Simulation summary

- IrGa2 (Cmcm): PBEsol, Reuss's bound at 300 K Reuss bulk modulus at 300 K by PBEsol 170.4 GPa
- Rb2NaBiF6 (Fm-3m): HSE06 calculated band gap 6.36 eV
- CaSb2 (P2_1/m): r2SCAN, for the best-conducting or the mean polarisation (remark: above a zero of ε1 at 0.34 eV that is too damped to count) energy of the lowest plasmon for the best-conducting or the mean polarisation 14.10 eV
- LiNiN (P4/mmm): r2SCAN+rVV10 share of sunlight that a flat surface absorbs 48 %, plasmonic quality −ε1/ε2 at 633 nm 1.18, reflectance at 633 nm 50 %, transmittance of daylight through a film 10 nm thick 49 %, contrast of the reflectance between polarisations at 633 nm 55 points